Calculated properties

| crystal | system | functional | remark | Zr-91 spin-dipolar hyperfine constant A_dip (A∥ = A_iso + 2A_dip) [MHz] |
|---|---|---|---|---|
| m-ZrO2 | Cr_Zr center, charge 0, spin 1, about C1 symmetry, nucleus: Zr with 7 O at 2.06 to 2.28 Å, 3.27 Å from the atom with the most spin | r²SCAN on HSE06 geometries | hardly checked against measurements for such a metal; the isotropic part lacks core polarization; in a test radical the isotropic part was over 25% off the all-electron value | -0.54 |